{"formula": "α-cristobalite SiO2(101) surface with a single-silanol density of 4.9 nm⁻²", "case": "MoO2Cl2 adsorbed on a full inhibitor layer of (dimethylamino)trimethylsilane (bound by SiMe3(NMe2) + H* → SiC3H9* + C2H7N; 2.5 per nm²), in-plane cell area 1.63 nm²", "xc": "optB88-vdW//r²SCAN+rVV10", "remark": "not checked against measurements", "molecular E_ads, negative for exothermic adsorption [eV]": -0.48}